First-principles data

A complex of interstitial oxygen and substitutional aluminum on the yttrium site (O_i–Al_Y) in bixbyite yttrium sesquioxide (lowest-energy structure taken separately for each charge) was studied in DFT-HSE06 (remark: not checked against measurements), where its change in defect formation energy at -1.5% volumetric strain under hydrostatic deformation, charge state 0 equals -100 meV, its change in defect formation energy at +1.5% volumetric strain under hydrostatic deformation, charge state 0 equals 92 meV, its formation energy relative to the unstrained crystal at -2% biaxial strain in the (001) plane, most stable orientation, defect charge 0 equals -177 meV, its formation energy at -1% strain under [110] uniaxial stress relative to the unstrained crystal, charge state 0, energetically most favourable orientation equals -55 meV and its formation energy at +1% strain under [110] uniaxial stress relative to the unstrained crystal, charge state 0, energetically most favourable orientation equals -4 meV.
The reaction O-H* + O-Zr(OH)3* → (O)2Zr(OH)2* + H2O (condensation; following O-H* + ZrCl4 → O-ZrCl3* + HCl and then O-ZrCl3* + H2O → O-ZrCl2(OH)* + HCl and then O-ZrCl2(OH)* + H2O → O-ZrCl(OH)2* + HCl and then O-ZrCl(OH)2* + H2O → O-Zr(OH)3* + HCl; the grafted Zr is bonded to one O and one OH of the surface) on amorphous SiO2 with a surface OH density of 4.1 nm⁻² (1.45 nm² supercell) was studied in r2SCAN+rVV10 (remark: one patch of a glass that a learned potential made), where its saddle-point distance R(H···O) of the bond formed in the reaction equals 1.17 Å, its saddle-point distance R(Zr···O) of the bond formed in the reaction equals 2.59 Å, its saddle-point distance R(O···H) of the bond broken in the reaction equals 1.25 Å, its saddle-point distance R(Zr···O) of the bond broken in the reaction equals 2.16 Å and its lower bound on the imaginary barrier frequency ω‡ equals 544 1/cm.
SiH3SiH2SiH2 adsorbed on the Si-terminated TaSi2(10-12) surface precovered with 11.8 Si atoms/nm² (surface cell area 1.53 nm²) was studied in rev-vdW-DF2 (remark: this method missed its lab check on clean surfaces), where its energy of formation from SiH4(g) and H2(g) equals -1.07 eV.
Within rev-vdW-DF2, cyclo[CCHCHCHCH] adsorbed on Si-terminated NiSi2(111) precovered with 5.2 CH3 per nm² (surface cell area 1.15 nm²) is found to have a d(C_ads–Si_surf), shortest of 1.92 Å, a d(C_ads–Ni_surf), shortest of 2.07 Å, a longest C-C bond length in the adsorbate of 1.50 Å and an intra-adsorbate C–H bond length of 1.09 Å.
Within DD-PBE0 on HSE06 geometries, Ca on Hf's site next to Ta on Hf's site in monoclinic HfO2 (space group P21/c) (charge -2, spin 1/2, about C1 symmetry, nucleus: Hf with 7 O at 2.06 to 2.25 Å, 3.43 Å from the atom with the most spin) is found to have a spin density integrated over the atom's Voronoi cell of 0.011 electrons.
An O atom (bonded to 1 In and 3 Zn; 2.73 Å from the defect) at two interstitial H from a split H2 (charge 0; as one H on metal and a hydroxyl; the metals nearest to either H are Zn at 1.9 Å, In at 1.9 Å, Ga at 2.4 Å, In at 2.5 Å and Zn at 3.2 Å) in amorphous InGaZnO4 of low density (4.75 g/cm³) was studied in DFT-r2SCAN (remark: such values missed their lab check; a learned potential made the glass; the sign means little, as η is near 1), where its oxygen-17 quadrupolar coupling C_Q equals 1.52 MHz and its EFG asymmetry parameter η equals 0.90.
Within RPBE//rev-vdW-DF2, the elementary step NH3* + Br* → NH2* + HBr* on W(110) (remark: a lower path, on which other bonds change too, may exist) is found to have an E_TS − E_IS, with the reactants adsorbed separately as the initial state of 1.99 eV.
Within binary-encounter-Bethe (BEB) theory on Hartree-Fock orbitals with an ωB97M-V threshold, gaseous Si(NiPr2) (name: (diisopropylamido)silicon) (remark: this method missed its lab check) is found to have a maximum total EI cross section of 21.6 Å².
The reaction O-H* + WF6 → O-WF5* + HF (first ligand exchange) on GaAs(110) with OH on every surface Ga and H on every surface As, one per atom (1.35 nm² surface cell) was studied in transition-state theory on r2SCAN+rVV10 (remark: this method missed its lab check on barriers), where its lg(k/s⁻¹), adsorbed state → TS, at 400 °C equals 6.5.
Within r2SCAN on HSE06 geometries, Cu on Hf's site in HfSiO4 (space group I41/amd) (charge 0, spin 3/2, about Cs symmetry, nucleus: Hf with 8 O at 2.08 to 2.27 Å, 3.85 Å from the atom with the most spin) (remark: a lower, rearranged state exists; the ground state is unsure) is found to have a spin density integrated over the atom's Voronoi cell of -0.009 electrons.
The reaction Hf(N2H4)* + N2H4(g) → Hf(N2H4)2* at a top Hf atom (originally bonded to 6 F; already out on the surface, 6.3 Å from its lattice site) on fluorinated monoclinic HfO2(-111) surface at a F coverage of 18.3 nm⁻² (after surface restructuring, in a cell of 1.31 nm²) was studied in r2SCAN+rVV10 (remark: not checked against measurements; the surface has many rebuilt forms, and lower ones may exist; the surface is metastable, as it has a lower form), where its reaction energy for uptake of the ligand equals -1.85 eV.
A complex of substitutional phosphorus on the silicon site and substitutional aluminum on the silicon site (P_Si–Al_Si) in zircon (ZrSiO4) (lowest-energy structure taken separately for each charge) was studied in DFT-HSE06 (remark: the pair may not be bound; not checked against measurements), where its ΔV_rel (q = -2, E_F = E_V) equals 11.3 Å3, its relaxation volume in charge state -2 with the Fermi level at the conduction band minimum equals 2.5 Å3, its strain derivative of the defect formation energy, dE_f/dε, for biaxial tension in the (001) plane, q = -2, E_F at the VBM equals -72 meV/%, its dE_f/dε for uniaxial stress ∥ [100] (ε > 0 in tension, q = -2, E_F = E_VBM, min. over orientations) equals -46 meV/% and its maximum strain derivative of the defect formation energy over orientations, uniaxial tension along [100], charge state -2, Fermi level at the VBM equals -23 meV/%.
Within r2SCAN+rVV10, the etch step *Al + *OH + HCl(g) → *Al-Cl + H2O(g) (HCl turning OH into H2O) on hydroxylated (1-102) surface of α-Al2O3, with terminal and bridging OH at 4.1 and 4.1 nm⁻² respectively (1.22 nm² surface cell) (remark: not checked against measurements) is found to have a reaction energy from separated reactants to separated products of -0.01 eV, a ΔE_r for the most favorable site identified (isolated reactants → isolated products) of -0.34 eV and a reaction energy ΔE_r (free reactants to adsorbed products, desorption excluded) of -1.69 eV.
The reaction SiH2CH3* + H* → SiH2* + CH4(g) (elimination from an adsorbed fragment; the group's CH3 leaves with the other site's H) at two neighbouring rebonded atoms at a step's foot (Si-SiH2CH3 and Si-H) on Si(001)-(2×1):H surface with SB steps of the rebonded type, bare only at the reaction site (4.73 nm² surface cell) was studied in r2SCAN+rVV10, where its zero-point-energy correction to the energy barrier from the initial state of the path equals -0.05 eV.
An O atom (bonded to 3 Ga at 1.87 to 1.89 Å) in amorphous Ga-Zn oxide (Ga:Zn = 2:1) (defect-free, quenched sample 6) was studied in HSE06 on r2SCAN geometries (remark: such values missed their lab check; a learned potential made the glass), where its oxygen-17 quadrupolar coupling C_Q equals 5.87 MHz.
Within ωB97M-V/SMD//B3LYP-D4, the breaking of the Ga-As bond in a cluster model of GaAs, Ga(OH)2(H2O)-AsH2, on reaction with H3PO4 in the aqueous phase (with 6 extra explicit water molecules and 1 M etchant, route where the new group first attaches to the metal) (remark: this method missed its lab check; in ωB97M-V/SMD it lies below a neighboring minimum, so is no barrier from that side; the vibrations don't confirm a saddle; includes the metal's uptake of water; the metal may hold too few waters) is found to have a ΔG(TS3, Ga–As cleavage) vs. separated reactants at 25 °C of -7.6 kJ mol⁻¹.